Compound; Symmetry; System; Functional; Result
Ba2LaTaO6; Pmm2; under an applied pressure of 8 GPa; WC; average volume per atom 16 Å³/atom
ordered AlSe0.5S0.5; P-6m2; -; PET-OMat-S+D3(BJ) (machine-learned potential); "Voigt–Reuss–Hill shear modulus 18.41 GPa; aggregate Young's modulus Y (VRH) 46.32 GPa; elastic constant C11 96.17 GPa; elastic constant C12 30.17 GPa; elastic constant C13 11.13 GPa; elastic constant C33 34.01 GPa"